Calculated properties

Crystal	Case	Method	Remark	Result
P-4m2 Si3Ge with 7.5×10²⁰ B atoms/cm³ occupying 2.08% of the Si positions	ordered alloy, periodic array of neutral dopants, site beside 4 Si, at the undoped r2SCAN lattice, site symmetry -42m, no spin-orbit coupling	r2SCAN	the same calculation in HSE06 missed its lab check; another form is close in energy, and other methods may prefer it	optical effective mass (undoped host with as many holes in rigid bands) 0.344 m_e; unscreened plasma energy (undoped host with as many holes in rigid bands) 1.74 eV
3C-SiC (F-43m) with Bi on 1.56% of the Si sites (7.6×10²⁰ cm⁻³)	periodic array of neutral dopants, at the undoped r2SCAN lattice, no spin-orbit coupling	HSE06 on r2SCAN geometries	this method missed its lab check	optical effective mass (undoped host with as many electrons in rigid bands) 0.335 m_e; unscreened plasma energy (undoped host with as many electrons in rigid bands) 1.76 eV
Al-doped SiGe (F-43m, 8.7×10²⁰ cm⁻³, 3.7% of Ge sites substituted)	ordered alloy, periodically repeated neutral dopants, lattice constants fixed at the undoped r2SCAN values, no SOC	TASK on r2SCAN geometries	the same calculation in HSE06 missed its lab check	optical effective mass (undoped host with as many holes in rigid bands) 0.301 m_e; unscreened plasma energy (undoped host with as many holes in rigid bands) 1.99 eV
4H-SiC (P63mc) doped with arsenic to 1.3×10²¹ cm⁻³ (2.78% of the carbon sites)	neutral impurity under periodic boundary conditions, hexagonal-layer site surrounded by 4 Si, site-symmetry group 3m, cell held at the undoped r2SCAN lattice, without spin-orbit coupling	TASK on r2SCAN geometries	the same calculation in HSE06 missed its lab check; another form is close in energy, and other methods may prefer it	optical effective mass (undoped host with as many electrons in rigid bands) 0.428 m_e; unscreened plasma energy (undoped host with as many electrons in rigid bands) 2.08 eV
zinc-blende SiC (3C, F-43m) with 3.7% P substitution on the Si sublattice (1.8×10²¹ dopants/cm³)	non-SOC calculation, ordered array of neutral impurities, host at its undoped r2SCAN lattice constants	TASK on r2SCAN geometries	the same calculation in HSE06 missed its lab check	optical effective mass (undoped host with as many electrons in rigid bands) 0.356 m_e; unscreened plasma energy (undoped host with as many electrons in rigid bands) 2.63 eV
P-4m2 Si3Ge with 7.5×10²⁰ Te atoms/cm³ occupying 6.25% of the Ge positions	ordered alloy, periodically repeated neutral dopants, lattice constants fixed at the undoped r2SCAN values, no SOC	LAK on r2SCAN geometries	the same calculation in HSE06 missed its lab check; the sampled k-points may miss some valleys	optical effective mass (undoped host with as many electrons in jellium) 0.474 m_e; unscreened plasma energy (undoped host with as many electrons in jellium) 2.09 eV
4H-SiC (P63mc) doped with nitrogen to 1.3×10²¹ cm⁻³ (2.78% of the carbon sites)	neutral impurity under periodic boundary conditions, hexagonal-layer site surrounded by 4 Si, site-symmetry group 3m, cell held at the undoped r2SCAN lattice, without spin-orbit coupling	HSE06 on r2SCAN geometries	this method missed its lab check; another form is close in energy, and other methods may prefer it	optical effective mass (undoped host with as many electrons in rigid bands) 0.433 m_e; unscreened plasma energy (undoped host with as many electrons in rigid bands) 2.07 eV
Si3Ge (P-4m2) with Te on 12.5% of the Ge sites (1.5×10²¹ cm⁻³)	ordered alloy, periodic array of neutral dopants, at the undoped r2SCAN lattice, no spin-orbit coupling	r2SCAN	the same calculation in HSE06 missed its lab check	optical effective mass (undoped host with as many electrons in rigid bands) 0.453 m_e; unscreened plasma energy (undoped host with as many electrons in rigid bands) 3.03 eV
hexagonal MoS2 (2H, P63/mmc) with 12.5% Re occupancy of the Mo site (2.3×10²¹ Re atoms/cm³)	bulk layered host at its undoped r2SCAN+rVV10 lattice constants, regularly spaced neutral dopants, without spin-orbit effects	TASK on r2SCAN+rVV10 geometries	the same calculation in HSE06 missed its lab check; the sampled k-points may miss some valleys	optical effective mass (undoped host with as many electrons in jellium) 0.848 m_e; unscreened plasma energy (undoped host with as many electrons in jellium) 1.94 eV
hexagonal WS2 (2H, P63/mmc) with 6.25% Br occupancy of the S site (2.3×10²¹ Br atoms/cm³)	bulk layered host at its undoped r2SCAN+rVV10 lattice constants, regularly spaced neutral dopants, without spin-orbit effects	r2SCAN on r2SCAN+rVV10 geometries	the same calculation in HSE06 missed its lab check; the sampled k-points may miss some valleys	optical effective mass (undoped host with as many electrons in jellium) 0.640 m_e; unscreened plasma energy (undoped host with as many electrons in jellium) 2.23 eV
4H-SiC (P63mc) doped with bismuth to 1.0×10²¹ cm⁻³ (2.08% of the carbon sites)	neutral impurity under periodic boundary conditions, hexagonal-layer site surrounded by 4 Si, site-symmetry group 3m, cell held at the undoped r2SCAN lattice, without spin-orbit coupling	r2SCAN	the same calculation in HSE06 missed its lab check; another form is close in energy, and other methods may prefer it	optical effective mass (undoped host with as many electrons in rigid bands) 0.430 m_e; unscreened plasma energy (undoped host with as many electrons in rigid bands) 1.80 eV
gallium-doped 4H-SiC (P6_3mc) with [Ga_Si] = 7.6×10²⁰ cm⁻³ (1.56% of that sublattice)	neutral impurity under periodic boundary conditions, hexagonal-layer site surrounded by 4 C, site-symmetry group 3m, cell held at the undoped r2SCAN lattice, without spin-orbit coupling	TASK on r2SCAN geometries	the same calculation in HSE06 missed its lab check; another form is close in energy, and other methods may prefer it	optical effective mass (undoped host with as many holes in rigid bands) 1.05 m_e; unscreened plasma energy (undoped host with as many holes in rigid bands) 0.999 eV
3C-SiC (F-43m) with Te on 6.25% of the C sites (3.0×10²¹ cm⁻³)	periodic array of neutral dopants, at the undoped r2SCAN lattice, no spin-orbit coupling	TASK on r2SCAN geometries	the same calculation in HSE06 missed its lab check	optical effective mass (undoped host with as many electrons in rigid bands) 0.434 m_e; unscreened plasma energy (undoped host with as many electrons in rigid bands) 4.39 eV
cubic SiC (3C, F-43m) doped with 7.6×10²⁰ cm⁻³ Bi (1.56% of the C sites)	non-SOC calculation, ordered array of neutral impurities, host at its undoped r2SCAN lattice constants	HSE06 on r2SCAN geometries	this method missed its lab check	optical effective mass (undoped host with as many electrons in rigid bands) 0.335 m_e; unscreened plasma energy (undoped host with as many electrons in rigid bands) 1.76 eV
Si3Ge (P-4m2) with P on 2.08% of the Ge sites (2.5×10²⁰ cm⁻³)	ordered alloy, periodic array of neutral dopants, at the undoped r2SCAN lattice, no spin-orbit coupling	TASK on r2SCAN geometries	the same calculation in HSE06 missed its lab check	optical effective mass (undoped host with as many electrons in rigid bands) 0.448 m_e; unscreened plasma energy (undoped host with as many electrons in rigid bands) 0.880 eV
P-doped 2H-MoSe2 (P63/mmc) with 2.08% of Se sites substituted (6.7×10²⁰ cm⁻³)	bulk layered host at its undoped r2SCAN+rVV10 lattice constants, regularly spaced neutral dopants, without spin-orbit effects	TASK on r2SCAN+rVV10 geometries	the same calculation in HSE06 missed its lab check	optical effective mass (undoped host with as many holes in rigid bands) 0.949 m_e; unscreened plasma energy (undoped host with as many holes in rigid bands) 0.989 eV